Computed values

compound & system & theory & remark & I_IR per cell (E ⊥ surface) [km/mol] \\
\hline
a-HfO2 (6.7 OH/nm²) & band of the Hf-O stretch of OH bonded to two Hf (mixed with the Hf-Cl stretch of Cl bonded to Hf; the lower in wavenumber of 2 such; one mode per cell) at the reacting site after the step O-HfCl3* + H2O → O-HfCl2(OH)* + HCl (earlier: HfCl4 binds at O-H and loses Cl as HCl), 1.2 nm² per periodic cell & r²SCAN+rVV10 & not checked against measurements; one small patch, and a learned potential made the glass; the product may have lower forms; less sure, as it couples to atoms that were held & 12 \\